DFT results

Within PBEsol ΔSCF on r2SCAN+rVV10 geometries, a C atom (in C12H14Hf; bonded to H, 2 C and Hf; one of 8 alike) of the adsorbed product of the step O-H* + O-Hf(MeCp)2(OMe)* → (O)2Hf(MeCp)2* + MeOH (earlier: Hf(MeCp)2Me(OMe) binds at O-H and loses Me as CH4) on a-SiO2 with OH coverage of 4.1 nm⁻² (coverage = 0.69/nm2) (remark: not checked against measurements; one small patch, and a learned potential made the glass; the surface is metastable, as it has a lower form; the product may have lower forms) is found to have a core-level C 1s binding-energy shift (relative to C bonded to H, 2 C and Hf in gaseous Hf(MeCp)2Me(OMe), 1.42, 1.42 and 2.50 Å from its heavy neighbours) of 0.35 eV.
Within r²SCAN, an In atom (bonded to 6 O at 2.13 to 2.41 Å) in amorphous In-Ga-Zn oxide (In:Ga:Zn = 4:1:1) (defect-free, quenched sample 1) (remark: such values missed their lab check, which had only other elements; a learned potential made the glass; the sign means little, as η is near 1) is found to have a quadrupole coupling C_Q of ¹¹⁵In of 146 MHz and a field-gradient asymmetry η of 0.95.